Simulation summary

Zn2Ga2O5 (R3m) by Boltzmann equation in r2SCAN => share of the lattice thermal conductivity that is tunnelling between modes at 300 K by the Boltzmann equation in r2SCAN 4.00 %, ratio of the best direction's lattice thermal conductivity to the worst's at 300 K by the Boltzmann equation in r2SCAN 1.18, lattice thermal conductivity in r2SCAN at 300 K in the worst direction 9.20 W/(m K), mean width of the phonons, as a share of their frequency, at 300 K by the Boltzmann equation in r2SCAN 3.00 %, mean lattice thermal conductivity at 300 K by the Boltzmann equation in r2SCAN 10.26 W/(m K)
CaTi₂SnO₆ (Pmc2₁, #26), temperature: 300 by r2SCAN => lattice thermal conductivity in its best direction at 300 K by the Boltzmann equation in r2SCAN 3.16 W/(m K), mean lattice thermal conductivity with one isotope of each element at 300 K by the Boltzmann equation in r2SCAN 2.67 W/(m K), share of the heat-carrying phonons' scattering that is by four-phonon collisions at 300 K by the Boltzmann equation in r2SCAN 12.7 %, free path beyond which half of the heat is carried at 300 K by the Boltzmann equation in r2SCAN 10.9 nm, lattice thermal conductivity along a at 300 K by the Boltzmann equation in r2SCAN 3.16 W/(m K), lattice thermal conductivity along b at 300 K by the Boltzmann equation in r2SCAN 2.42 W/(m K)